Simulation summary

PdNiSi2 (Pmn2_1, no. 31) by DFT (PBEsol) => ΔH_f -0.55 eV/atom
PtSn2, (111) film, about 11 Å thick, with In for the outermost Sn by DFT (PBEsol) => near-Fermi-level density of states (DOS, window half-width ≈ 0.2 eV) 0.448 states/eV per atom
Ta2CAl (R-3m, no. 166) by DFT (PBEsol) => ΔH_f -0.46 eV/atom
Sc2In2AlN5 (Imm2), (010) surface, 4.5 Å film by DFT (PBEsol) => surface energy σ 0.96 J/m2
aluminum niobate (Pbcn, no. 60), (010) facet, 5.6 Å film by DFT (r2SCAN) => surface energy σ 0.85 J/m2
cesium triiodide (Pnma, no. 62) by DFT (PBE) => calculated HOMO-LUMO gap 1.865 eV
Hf2ZrNbN4 (Cmmm), neutral Nb vacancy, 32-atom cell, from the pure elements by PET-MAD-S 1.6 (machine-learned potential) => formation energy E_f 0.46 eV
Si3C (P3m1), (11-20) surface, 3.4 Å film by r²SCAN+D4 => electron affinity χ 4.48 eV
In8Al4P10SbAs (Cm, no. 8) by SCAN => calculated electronic band gap 1.07 eV
In2Ga2N2AsP (Pm, no. 6), Si-for-N substitution (site 2 of 4), 1 in 6 by DFT (PBE) => lattice parameter a 6.346 Å, b-axis lattice constant 11.43 Å, cell parameter along the c axis 6.580 Å, avg. dopant–NN distance 2.367 Å, atomic volume change ΔΩ/Ω_0 4.752 %
Ga4AlP5 (I-4, no. 82), (100) facet, 13.1 Å film by DFT (PBE) => electron affinity χ 3.45 eV
Mg5ZnO6 (C2/m, no. 12), Cu-for-Mg substitution (site 2 of 3), 20% Cu by revTPSS => total spin moment m_s of the cell 1 μB, largest local magnetic moment (spin contribution) 0.607 μB